Computed values

Task: estimate the r²SCAN on HSE06 geometries result for an Ir-for-Ga substitution (IrGa) in wurtzite gallium mononitride (P6_3mc) (charge 0, spin 1, about Cs symmetry, nucleus: Ga with 4 N at 1.94 to 1.96 Å, 3.22 Å from the atom with the most spin, mean of 2 alike).
Answer: quadrupole coupling eQVzz/h of ⁶⁹Ga 5.37 MHz and net spin on the atom (in its Voronoi cell) 0.009 electrons

Q: What does HSE06 give for Sr on Ga's site in beta-Ga2O3 (C2/m) (charge +1, spin 1, on the Ga site with 6 O at a mean 2.00 Å, about Cs symmetry, nucleus: Ga with 6 O at 1.92 to 2.07 Å, 3.24 Å from the atom with the most spin, mean of 2 alike) (remark: a lower, rearranged state exists)?
A: The quadrupole coupling eQVzz/h of ⁶⁹Ga is 9.66 MHz, the field-gradient asymmetry η is 0.48, the net spin on the atom (in its Voronoi cell) is -0.003 electrons, the net s spin on the atom (in its PAW sphere) is -0.002 electrons and the net p spin on the atom (in its PAW sphere) is -0.003 electrons.

Q: What does HSE06 give for Ga on Mg's site next to interstitial H in MgO (Fm-3m) (charge +1, spin 1/2, about C4v symmetry, nucleus: Ga with 1 H at 1.70 Å and 5 O at 1.85 to 2.12 Å, part of the defect, 1.7 Å from the atom with the most spin) (remark: this charge is never the stable one)?
A: The quadrupole coupling eQVzz/h of ⁶⁹Ga is -50.4 MHz, the field-gradient asymmetry η is 0.00, the net spin on the atom (in its Voronoi cell) is 0.204 electrons, the net s spin on the atom (in its PAW sphere) is 0.206 electrons, the net p spin on the atom (in its PAW sphere) is 0.098 electrons and the net d spin on the atom (in its PAW sphere) is 0.012 electrons.

Q: What does r²SCAN on HSE06 geometries give for Ga on Al's site next to a vacancy of O in α-Al2O3 (R-3c) (charge -1, spin 1/2, about C1 symmetry, nucleus: Ga with 3 O at 1.99 to 2.21 Å, part of the defect and with the most spin)?
A: The quadrupole coupling eQVzz/h of ⁶⁹Ga is 60.0 MHz and the net spin on the atom (in its Voronoi cell) is 0.289 electrons.